Simulation summary

We ran RPBE on the (V_Ru + Sn_Ru) complex in Ru (at the global minimum of its migration energy profile) (remark: a rival form or path lies close; the same calculation in PBEsol missed its lab check) and found that its relaxation volume is 2.2 Å³.

When the (H_i + H_i) complex in zinc-blende ZnS (space group F-43m, cubic) (charge-state-specific ground-state geometry) is calculated with DFT-r2SCAN (remark: the pair may not be bound; not checked against measurements), the relaxation volume (charge +2, Fermi level at the valence band top) is 28.6 Å³, the relaxation volume (charge +2, Fermi level at the conduction band bottom) is 47.3 Å³, the slope of the formation energy with tensile biaxial strain in the (001) plane (charge +2, Fermi level at the valence band top, minimum over orientations) is -119 meV/%, the slope of the formation energy with tensile biaxial strain in the (001) plane (charge +2, Fermi level at the valence band top, maximum over orientations) is -105 meV/%, the slope of the formation energy with tensile strain under uniaxial stress along [110] (charge +2, Fermi level at the valence band top, minimum over orientations) is -75 meV/% and the slope of the formation energy with tensile strain under uniaxial stress along [110] (charge +2, Fermi level at the valence band top, maximum over orientations) is -48 meV/%.

When the (H_i + H_i) complex in rhombohedral perovskite LaAlO3 (charge-state-specific ground-state geometry) is calculated with DFT-HSE06 (remark: rough, as the host's stress is far from linear; not checked against measurements), the relaxation volume (charge 0) is 7.9 Å³, the slope of the formation energy with tensile biaxial strain in the (001) plane (charge 0) is -64 meV/%, the slope of the formation energy with tensile strain under uniaxial stress along [100] (charge 0, minimum over orientations) is -95 meV/% and the slope of the formation energy with tensile strain under uniaxial stress along [100] (charge 0, maximum over orientations) is 46 meV/%.

When Ti on Si's site in β-Si3N4 (space group P63/m) (in its lowest form at each charge) is calculated with DFT-HSE06 (remark: not checked against measurements), the relaxation volume (charge -2, Fermi level at the valence band top) is 11.7 Å³ and the relaxation volume (charge -2, Fermi level at the conduction band bottom) is 7.3 Å³.

We ran DFT-r2SCAN on P bound to the Ir vacancy in IrAl (space group Pm-3m, cubic) (P coordinated by 8 Al and 6 Ir) (remark: the real crystal is probably full of vacancies, unlike this ideal one; rough, from a coarse k-mesh) and found that its relaxation volume is 3.0 Å³.

When the (V_Mg + Na_Mg) complex in MgO (charge-state-specific ground-state geometry) is calculated with DD-r2SCAN (remark: not checked against measurements), the relaxation volume (charge -1, Fermi level at the valence band top) is 8.0 Å³ and the relaxation volume (charge -1, Fermi level at the conduction band bottom) is -2.4 Å³.

When interstitial Ni in diamond-cubic Ge (space group Fd-3m) (in its lowest form at each charge) is calculated with DD-r2SCAN, the relaxation volume (charge 0) is 7.2 Å³, the slope of the formation energy with tensile biaxial strain in the (001) plane (charge 0) is -43 meV/%, the slope of the formation energy with tensile strain under uniaxial stress along [110] (charge 0, minimum over orientations) is -31 meV/% and the slope of the formation energy with tensile strain under uniaxial stress along [110] (charge 0, maximum over orientations) is -11 meV/%.

When interstitial W in 3C-SiC (space group F-43m) (in the lowest form on its migration path) is calculated with DFT-HSE06 (remark: not checked against measurements), the relaxation volume (charge +1, Fermi level at the valence band top) is 21.6 Å³ and the relaxation volume (charge +1, Fermi level at the conduction band bottom) is 21.2 Å³.

When the (H_i + V_In) complex in InGaZnO4 (space group P2/m, monoclinic) (ordered cations, ground-state configuration in each charge state) is calculated with DD-r2SCAN (remark: not checked against measurements), the relaxation volume (charge -1, Fermi level at the valence band top) is 1.2 Å³ and the relaxation volume (charge -1, Fermi level at the conduction band bottom) is -2.5 Å³.

When a V_C center in rock-salt TiC (space group Fm-3m, cubic) is calculated with DFT-r2SCAN (remark: not checked against measurements), the relaxation volume is 0.7 Å³, the slope of the formation energy with tensile biaxial strain in the (001) plane is -16 meV/% and the slope of the formation energy with tensile strain under uniaxial stress along [100] is -7 meV/%.

When F migration by the interstitial mechanism in TaN (space group P-62m) (on the way F takes a site of N and pushes that atom out, at the highest saddle for diffusion in three dimensions, F next to 4 Ta and 4 N, host N displaced off the lattice sites) is calculated with DFT-r2SCAN (remark: rough, from a coarse k-mesh), the relaxation volume is 11.5 Å³.

We ran DFT-r2SCAN on a Ge_Al center in NiAl (space group Pm-3m, cubic) and found that its relaxation volume (216-site supercell) is 0.6 Å³, its distance from the defect atom to the nearest Ni atom is 2.45 Å and its Bader charge of the Ge defect atom is -0.14 e.

We ran DFT-HSE06 on interstitial Ge in diamond cubic Si (space group Fd-3m) (in its lowest form at each charge) and found that its relaxation volume (charge 0) is 15.3 Å³, its slope of the formation energy with tensile biaxial strain in the (001) plane (charge 0, minimum over orientations) is -150 meV/%, its slope of the formation energy with tensile biaxial strain in the (001) plane (charge 0, maximum over orientations) is -102 meV/%, its slope of the formation energy with tensile strain under uniaxial stress along [110] (charge 0, minimum over orientations) is -130 meV/% and its slope of the formation energy with tensile strain under uniaxial stress along [110] (charge 0, maximum over orientations) is -11 meV/%.

We ran DD-r2SCAN on C on Si's site next to F on O's site in α-quartz SiO2 (space group P3221) (in its lowest form at each charge) (remark: not checked against measurements) and found that its relaxation volume (charge 0) is -3.2 Å³.

When interstitial Cl in Si2N2O (space group Cmc21) (in the lowest form on its migration path) is calculated with DFT-r2SCAN (remark: not checked against measurements), the relaxation volume (charge -1, Fermi level at the valence band top) is 17.6 Å³ and the relaxation volume (charge -1, Fermi level at the conduction band bottom) is 6.9 Å³.

When sulfur interstitial migration in CuAl2 (space group I4/mcm, tetragonal) (highest TS for [001] diffusion, S coordination: 5 Al + 4 Cu) is calculated with DFT-r2SCAN (remark: rough, from a coarse k-mesh), the relaxation volume is 25.1 Å³.

When oxygen interstitial migration in TiB2 (space group P6/mmm, hexagonal) (highest saddle point for diffusion in the (001) plane, O coordinated by 2 B) is calculated with DFT-r2SCAN (remark: rough, from a coarse k-mesh), the relaxation volume is 10.5 Å³.

We ran DFT-r2SCAN on Rh on Cu's site in Cu (space group Fm-3m) and found that its relaxation volume (216-site supercell) is 3.1 Å³, its distance from the defect atom to the nearest Cu atom is 2.56 Å and its Bader charge of the Rh defect atom is -0.43 e.

When an Ar_i center in bixbyite In2O3 (space group Ia-3, cubic) (at the global minimum of its migration energy profile) is calculated with DFT-PBEsol (remark: not checked against measurements), the relaxation volume (charge 0) is 20.9 Å³.

When a W_Al center in sapphire (Al2O3) (charge-state-specific ground-state geometry) is calculated with DFT-HSE06 (remark: not checked against measurements), the relaxation volume (charge 0) is 9.7 Å³.

When the (V_Ti + Pt_Ti) complex in C54-TiSi2 (at the global minimum of its migration energy profile) is calculated with RPBE (remark: a rival form or path lies close; not checked against measurements), the relaxation volume is -5.5 Å³.

When the vacancy next to vanadium at a substitutional site in Mo (at the global minimum of its migration energy profile) is calculated with RPBE (remark: a rival form or path lies close; the same calculation in PBEsol missed its lab check), the relaxation volume is -7.8 Å³.

When an Al_Nb center in Nb is calculated with DFT-PBEsol (remark: this method missed its lab check), the relaxation volume is -2.2 Å³.

We ran DFT-r2SCAN on a Ni_Ga center in GaN (charge-state-specific ground-state geometry) (remark: not checked against measurements) and found that its relaxation volume (charge 0) is -0.7 Å³, its slope of the formation energy with tensile biaxial strain in the (001) plane (charge 0) is 15 meV/% and its slope of the formation energy with tensile strain under uniaxial stress along [100] (charge 0) is 5 meV/%.